DFT results

L12 Al3Lu [Pm-3m] by PBEsol + Boltzmann transport (remark: the same calculation in r2SCAN missed its lab check) → phonon-limited electrical resistivity at 295 K 7.37 μΩ·cm, phonon-limited electrical resistivity at 373 K 9.59 μΩ·cm, phonon-limited electrical resistivity at 673 K 17.7 μΩ·cm